DFT results

Calculations on Br2Cl4CsRbRu (I-4m2) with DFT-PBEsol yield a Rb2RuCl4Br2–Cs2RuCl4Br2 mixing energy (I4/mmm endmembers as reference) of 1.972 meV per atom, a VRH Poisson's ratio of 0.281, a polycrystalline longitudinal elastic wave velocity vl of 2.327 km s⁻¹, a speed of sound (shear waves, polycrystal) of 1.285 km s⁻¹ and an elastic-constant Debye temperature TD of 138.8 K.